Relaxed structures from a DFT study of these cases:
- Si in place of one Ni atom 1.4 Å below the Al-terminated NiAl(100) surface
- Si in place of one Ni atom 4.3 Å below the Al-terminated NiAl(100) surface

They can include metastable forms, forms that only their symmetry keeps from distorting, and reference structures, such as a clean host or a free molecule. Many lattices were held, and may come from another functional. Learned potentials proposed many of the starting structures, and made any amorphous part.

A slab (40 Al, 31 Ni and 1 Si atoms), relaxed in rev-vdW-DF2 with the first 24 atoms held:
72
Lattice="8.1419 0 0 0 8.1419 0 0 0 25" pbc="T T F"
Al 2.035 0 5.5
Al 6.106 0 5.5
Al 0 2.035 5.5
Al 4.071 2.035 5.5
Al 2.035 4.071 5.5
Al 6.106 4.071 5.5
Al 0 6.106 5.5
Al 4.071 6.106 5.5
Ni 0 0 6.939
Ni 4.071 0 6.939
Ni 2.035 2.035 6.939
Ni 6.106 2.035 6.939
Ni 0 4.071 6.939
Ni 4.071 4.071 6.939
Ni 2.035 6.106 6.939
Ni 6.106 6.106 6.939
Al 2.035 0 8.379
Al 6.106 0 8.379
Al 0 2.035 8.379
Al 4.071 2.035 8.379
Al 2.035 4.071 8.379
Al 6.106 4.071 8.379
Al 0 6.106 8.379
Al 4.071 6.106 8.379
Ni 0 0.008 9.838
Ni 2.029 2.042 9.839
Ni 6.114 2.043 9.839
Ni 0 4.079 9.806
Ni 4.071 4.062 9.837
Ni 2.027 6.098 9.839
Ni 6.114 6.099 9.84
Ni 4.071 8.133 9.838
Al 4.072 2.014 11.255
Al 0.001 2.097 11.269
Al 2.001 4.069 11.272
Al 6.142 4.071 11.272
Al -0.001 6.093 11.271
Al 4.069 6.097 11.253
Al 2.042 8.135 11.255
Al 6.1 8.137 11.255
Ni 0.001 0.073 12.598
Ni 4.072 4.044 12.602
Ni 2.039 2.02 12.7
Ni 6.108 2.025 12.7
Ni 2.047 6.095 12.704
Ni 6.089 6.099 12.702
Ni 4.07 8.112 12.682
Ni 0.002 4.123 12.925
Al 2.191 4.013 14.127
Al 5.956 4.022 14.125
Al 8.137 6.347 14.062
Al 0.004 1.968 14.158
Al 4.075 1.99 14.156
Al 4.067 6.067 14.159
Al 2.042 8.13 14.155
Al 6.1 8.138 14.154
Si 0.003 4.281 15.455
Ni 1.909 5.988 15.603
Ni 6.207 6.01 15.593
Ni 4.073 8.081 15.578
Ni 2.075 1.972 15.658
Ni 6.081 1.984 15.658
Ni 8.14 0.084 15.795
Ni 4.076 3.971 15.82
Al 4.065 6.077 16.958
Al 2.08 8.065 17.006
Al 6.061 8.078 17.015
Al 4.079 1.901 17.061
Al 0.006 2.176 17.056
Al 2.001 4.029 17.142
Al 6.155 4.046 17.137
Al 8.128 6.164 17.251

A slab (40 Al, 31 Ni and 1 Si atoms), relaxed in rev-vdW-DF2 with the first 24 atoms held:
72
Lattice="8.1419 0 0 0 8.1419 0 0 0 25" pbc="T T F"
Al 2.035 0 5.5
Al 6.106 0 5.5
Al 0 2.035 5.5
Al 4.071 2.035 5.5
Al 2.035 4.071 5.5
Al 6.106 4.071 5.5
Al 0 6.106 5.5
Al 4.071 6.106 5.5
Ni 0 0 6.939
Ni 4.071 0 6.939
Ni 2.035 2.035 6.939
Ni 6.106 2.035 6.939
Ni 0 4.071 6.939
Ni 4.071 4.071 6.939
Ni 2.035 6.106 6.939
Ni 6.106 6.106 6.939
Al 2.035 0 8.379
Al 6.106 0 8.379
Al 0 2.035 8.379
Al 4.071 2.035 8.379
Al 2.035 4.071 8.379
Al 6.106 4.071 8.379
Al 0 6.106 8.379
Al 4.071 6.106 8.379
Ni 4.063 0 9.835
Ni 8.132 0 9.837
Ni 2.027 2.044 9.84
Ni 6.113 2.042 9.84
Ni 0.009 4.071 9.806
Ni 4.079 4.071 9.838
Ni 2.027 6.098 9.84
Ni 6.113 6.1 9.84
Al 2.025 0 11.252
Al 6.084 0 11.256
Al 4.065 2.029 11.256
Al 8.139 2.069 11.272
Al 2.024 4.071 11.27
Al 6.168 4.071 11.269
Al 4.065 6.112 11.256
Al 8.14 6.073 11.272
Ni 8.112 0 12.607
Ni 4.145 4.071 12.606
Ni 4.039 -0.001 12.684
Ni 2.025 2.02 12.702
Ni 6.091 2.034 12.701
Ni 2.026 6.122 12.702
Ni 6.092 6.107 12.701
Ni 0.052 4.071 12.914
Al 8.087 1.887 14.128
Al 2.269 4.07 14.061
Al 8.087 6.255 14.127
Al 1.991 0 14.156
Al 4.059 2.028 14.154
Al 6.046 4.07 14.159
Al 4.061 6.112 14.154
Al 6.056 8.141 14.156
Si 0.213 4.071 15.465
Ni 1.926 2.153 15.605
Ni 1.929 5.989 15.6
Ni 4.003 8.141 15.586
Ni 6.04 1.994 15.658
Ni 6.044 6.144 15.661
Ni 8.023 0.001 15.813
Ni 4.151 4.07 15.776
Al 1.991 -0.001 16.945
Al 3.998 1.997 17.008
Al 6.239 4.069 17.048
Al 3.999 6.144 17.008
Al 8.1 2.073 17.139
Al 8.104 6.068 17.138
Al 5.96 8.141 17.078
Al 2.098 4.072 17.27

A slab (40 Al, 31 Ni and 1 Si atoms), relaxed in rev-vdW-DF2 with the first 24 atoms held:
72
Lattice="8.1419 0 0 0 8.1419 0 0 0 25" pbc="T T F"
Al 2.035 0 5.5
Al 6.106 0 5.5
Al 0 2.035 5.5
Al 4.071 2.035 5.5
Al 2.035 4.071 5.5
Al 6.106 4.071 5.5
Al 0 6.106 5.5
Al 4.071 6.106 5.5
Ni 0 0 6.939
Ni 4.071 0 6.939
Ni 2.035 2.035 6.939
Ni 6.106 2.035 6.939
Ni 0 4.071 6.939
Ni 4.071 4.071 6.939
Ni 2.035 6.106 6.939
Ni 6.106 6.106 6.939
Al 2.035 0 8.379
Al 6.106 0 8.379
Al 0 2.035 8.379
Al 4.071 2.035 8.379
Al 2.035 4.071 8.379
Al 6.106 4.071 8.379
Al 0 6.106 8.379
Al 4.071 6.106 8.379
Ni 0 0 9.823
Ni 2.035 2.036 9.84
Ni 6.107 2.036 9.84
Ni 0 4.071 9.826
Ni 4.071 4.071 9.823
Ni 2.035 6.106 9.84
Ni 6.107 6.106 9.84
Ni 4.071 0 9.853
Al 2.027 0 11.265
Al 6.116 0 11.265
Al 0 2.035 11.261
Al 4.071 2.045 11.264
Al 2.035 4.071 11.261
Al 6.106 4.071 11.261
Al 0 6.107 11.261
Al 4.071 6.097 11.265
Ni 4.071 0 12.638
Ni 0 0 12.686
Ni 2.015 2.056 12.697
Ni 6.127 2.056 12.697
Ni 0 4.071 12.693
Ni 4.071 4.071 12.686
Ni 2.015 6.086 12.697
Ni 6.127 6.086 12.697
Al 2.009 0 14.108
Al 6.133 0 14.108
Al 4.071 2.062 14.108
Al 4.071 6.08 14.108
Al 0 2.057 14.177
Al 2.014 4.071 14.176
Al 6.127 4.071 14.176
Al 0 6.085 14.177
Ni 4.071 0 15.445
Ni 2.076 1.995 15.593
Ni 6.066 1.994 15.593
Ni 2.077 6.147 15.594
Ni 6.066 6.147 15.594
Ni 0 0 15.777
Ni 4.071 4.071 15.777
Al 2.102 0 16.998
Al 6.039 0 16.998
Al 4.071 1.969 16.998
Al 0 2.121 16.952
Al 1.95 4.071 16.952
Al 6.193 4.071 16.952
Al 0.001 6.02 16.952
Al 4.071 6.173 16.999
Si 0 4.071 18.573

A slab (40 Al, 31 Ni and 1 Si atoms), relaxed in rev-vdW-DF2 with the first 24 atoms held:
72
Lattice="8.1419 0 0 0 8.1419 0 0 0 25" pbc="T T F"
Al 2.035 0 5.5
Al 6.106 0 5.5
Al 0 2.035 5.5
Al 4.071 2.035 5.5
Al 2.035 4.071 5.5
Al 6.106 4.071 5.5
Al 0 6.106 5.5
Al 4.071 6.106 5.5
Ni 0 0 6.939
Ni 4.071 0 6.939
Ni 2.035 2.035 6.939
Ni 6.106 2.035 6.939
Ni 0 4.071 6.939
Ni 4.071 4.071 6.939
Ni 2.035 6.106 6.939
Ni 6.106 6.106 6.939
Al 2.035 0 8.379
Al 6.106 0 8.379
Al 0 2.035 8.379
Al 4.071 2.035 8.379
Al 2.035 4.071 8.379
Al 6.106 4.071 8.379
Al 0 6.106 8.379
Al 4.071 6.106 8.379
Ni 0 0 9.773
Ni 4.071 0 9.826
Ni 0 4.071 9.826
Ni 2.026 2.026 9.852
Ni 6.116 2.026 9.852
Ni 4.071 4.071 9.858
Ni 2.026 6.116 9.852
Ni 6.116 6.116 9.852
Al 2.053 0 11.243
Al 6.088 0 11.242
Al 0 2.054 11.242
Al 0 6.089 11.243
Al 4.071 2.042 11.282
Al 2.042 4.071 11.281
Al 6.1 4.071 11.282
Al 4.071 6.1 11.282
Ni 4.07 0 12.661
Ni 2.015 2.015 12.734
Ni 6.129 2.013 12.735
Ni 0 4.071 12.661
Ni 4.071 4.071 12.703
Ni 2.015 6.127 12.734
Ni 6.128 6.128 12.735
Si 8.14 0.001 12.883
Al 4.071 2.041 14.179
Al 2.041 4.071 14.179
Al 6.101 4.071 14.178
Al 4.071 6.101 14.178
Al 2.214 0 14.254
Al 5.926 0 14.255
Al 0.001 2.215 14.255
Al 0 5.927 14.254
Ni 8.141 0 15.293
Ni 4.072 4.071 15.601
Ni 2.034 2.034 15.681
Ni 6.109 2.033 15.68
Ni 2.033 6.109 15.68
Ni 6.108 6.108 15.68
Ni 4.069 0 15.928
Ni 0.002 4.071 15.929
Al 1.926 0 17.07
Al 6.214 0 17.07
Al 0 1.927 17.07
Al 4.071 2.084 17.067
Al 2.085 4.071 17.067
Al 6.059 4.071 17.066
Al 4.071 6.058 17.066
Al 8.141 6.215 17.07
